First-principles data

formula	symmetry	case	functional	remark	ΔE_sub [eV]
CdZn2Te3	P3m1, trigonal	point defect Au_Zn (site 1 of 2), 1 in 8	PBEsol+D3	doubtful: it includes the strain energy of another functional's geometry	1.34
TiVO4	Cmmm, orthorhombic	point defect Nb_V, 1 in 4	DFT-PBEsol	-	-1.35
In4Se3S	P3m1, trigonal	point defect As_Se (site 1 of 3), 1 in 12	PET-OMat-S+D3(BJ) (machine-learned potential)	-	1.45
Th2Ga	I4/mcm, tetragonal	point defect Zn_Ga, 1 in 8	PET-OMat-S (machine-learned potential)	-	0.73
CdHgSeTe	R3m, rhombohedral	point defect In_Cd, 1 in 7	TPSS	doubtful: it includes the strain energy of another functional's geometry	0.29
beta-indium(II) selenide	-	point defect S_Se, 1 in 16	r2SCAN+D3(BJ)	-	-0.17
Cd4Hg2SSe5	P3m1, trigonal	point defect Te_Se (site 5 of 5), 1 in 15	PW91	doubtful: it includes the strain energy of another functional's geometry	0.37
Li4Au2GaPb	R3m, rhombohedral	point defect Sn_Pb, 1 in 4	DFT-r2SCAN	doubtful: it includes the strain energy of another functional's geometry	-0.44
CuTaS3	Pnma, orthorhombic	point defect W_Ta, 1 in 8	DFT-r2SCAN	-	2.17
NaZnAs	P4/nmm, tetragonal	point defect Pb_Zn, 1 in 8	DFT-PBE	doubtful: it includes the strain energy of another functional's geometry	1.77
TiCu6Ga	P4/mmm, tetragonal	point defect Li_Ga, 1 in 4	SevenNet-0 (machine-learned potential)	-	0.31
hcp rhenium	P6_3/mmc, hexagonal	point defect W_Re, 1 in 36	DFT-r2SCAN	doubtful: it includes the strain energy of another functional's geometry	0.61